First-principles data

Task: estimate the DFT (PBEsol) result for w-AlN ([0001], [11-20] shear strain component = +2.4%).
Answer: hole effective mass (harmonic mean over directions) 0.638 m_e, energy relative to the unstrained structure 2.038 meV per atom and τ 2.595 GPa

Task: estimate the DFT (r2SCAN) result for a two-dimensional crystal of SSb2Te2 (biaxial in-plane strain ε = +2.4%).
Answer: energy relative to the unstrained structure 4.780 meV per atom and average in-plane stress (tensile positive) 1.016 N/m

Task: estimate the hybrid DFT (HSE06) result for F4FeIn2 [#139].
Answer: net magnetization 0.57 Bohr magnetons per atom

Task: estimate the DFT (PBEsol) result for ordered W0.5Mo0.5O3 [#123] (at 3 gigapascals).
Answer: DOS near EF (about ±0.2 eV) 0.082 states/eV per atom

Q: What does PBE0@PBE give for CCaO3 [#62]?
A: The calculated direct band gap is 7.742 eV.

Q: What does WC give for MoReS3Se [#187]?
A: The DOS near EF (about ±0.4 eV) is 0.382 states/eV per atom.

Q: What does DFT (PBE) give for AsClHg2 [#156]?
A: The formation energy is -0.21 eV atom⁻¹.

Task: estimate the LAK result for ordered InGa0.5Al0.5O3 [#8] ((001) in-plane biaxial strain of -1%).
Answer: calculated E_gap 2.33 eV